First-principles data

DFT (r2SCAN) run on Sm2LaLi3Se6 in C2/m finished: hole mass (normal to the ab plane) = 0.38 m_e, hole mass (along b) = 2.0 m_e, hole mass (along a) = 2.0 m_e
r2SCAN+rVV10 run on CsCmTe4 in P4/nbm finished: hole mass (in the ab plane) = 0.37 m_e
DFT (r2SCAN) run on PtAgIO6 in P-31c finished: hole mass (in the ab plane) = 3.1 m_e, hole mass (along c) = 1.2 m_e
r2SCAN+U+rVV10 run on KMnBr4 in P-1 finished: hole mass (at 6° from b) = 1.6 m_e, hole mass (at 15° from the normal to the ab plane) = 5.1 m_e, hole mass (at 5° from the normal to the bc plane) = 17 m_e
r2SCAN+rVV10 run on Fr2AgBr5 in I4mm finished: hole mass (in the ab plane) = 2.3 m_e, hole mass (along c) = 1.9 m_e
DFT (r2SCAN) run on IrMn2S4 in P4_122 finished: hole mass (in the ab plane) = 6.2 m_e, hole mass (along c) = 4.0 m_e
r2SCAN+U run on MnP2O6 (manganese(II) metaphosphate) in C2/c finished: hole mass (at 3° from c) = 27 m_e, hole mass (along b) = 46 m_e
r2SCAN+U run on CrSc2MnO6 in P2_1/c finished: hole mass (along b) = 2.7 m_e, hole mass (at 5° from the normal to the bc plane) = 4.3 m_e, hole mass (at 5° from c) = 8.3 m_e
r2SCAN+rVV10 run on BaHfS3 in C2/m finished: hole mass (along b) = 0.31 m_e, hole mass (at 13° from a) = 1.5 m_e, hole mass (at 13° from the normal to the ab plane) = 5.6 m_e
r2SCAN+rVV10 run on PaTl4S4 in C2/m finished: hole mass (along b) = 10 m_e, hole mass (along a) = 41 m_e
DFT (r2SCAN) run on RhAgCaF6 in P4_2nm finished: hole mass (in the ab plane) = 11 m_e, hole mass (along c) = 5.1 m_e
r2SCAN+U+rVV10 run on VLiCs2I6 in C2/m finished: hole mass (at 3° from a) = 0.85 m_e, hole mass (along b) = 0.87 m_e, hole mass (at 3° from the normal to the ab plane) = 1.6 m_e
DFT (r2SCAN) run on Sr2ZrO4 in Pbam finished: hole mass (along b) = 2.0 m_e, hole mass (along c) = 2.5 m_e, hole mass (along a) = 6.6 m_e
r2SCAN+rVV10 run on Y2Cl3 (yttrium sesquichloride) in C2/m finished: hole mass (along a) = 2.2 m_e, hole mass (along b) = 3.2 m_e, hole mass (normal to the ab plane) = 33 m_e
r2SCAN+rVV10 run on ZnRb2Te2 in Ibam finished: hole mass (along a) = 1.3 m_e, hole mass (along c) = 2.9 m_e, hole mass (along b) = 3.6 m_e
r2SCAN+rVV10 run on C14H30CuN8O2S2 in P-1 finished: hole mass (at 4° from b) = 2.0 m_e, hole mass (at 16° from [10−1]) = 18 m_e, hole mass (at 24° from [111]) = 36 m_e
r2SCAN+rVV10 run on CrNiRb2Se4 in Fddd finished: hole mass (along b) = 1.9 m_e, hole mass (along a) = 6.5 m_e, hole mass (along c) = 24 m_e
r2SCAN+rVV10 run on RbCl4F in C2/c finished: hole mass (at 12° from the normal to the bc plane) = 2.4 m_e, hole mass (across that direction) = 11 m_e
r2SCAN+rVV10 run on MoO2F2 in Cmcm finished: hole mass (along a) = 1.1 m_e, hole mass (along b) = 1.3 m_e
r2SCAN+rVV10 run on ThLiRbTe3 in Cmcm finished: hole mass (along b) = 0.92 m_e, hole mass (along a) = 1.9 m_e, hole mass (along c) = 2.9 m_e
DFT (r2SCAN) run on CdCuAgCl4 in Imma finished: hole mass (along a) = 1.8 m_e, hole mass (along b) = 7.1 m_e
DFT (r2SCAN) run on SrZnAsH in P3m1 finished: hole mass (in the ab plane) = 0.48 m_e, hole mass (along c) = 0.74 m_e
DFT (r2SCAN) run on Sr(NO3)2 in Fdd2 finished: hole mass (along a) = 11 m_e, hole mass (along b) = 20 m_e, hole mass (along c) = 34 m_e
DFT (r2SCAN) run on Cm5Tc2O12 in C2/m finished: hole mass (at 8° from c) = 4.1 m_e, hole mass (along b) = 6.3 m_e, hole mass (at 8° from the normal to the bc plane) = 14 m_e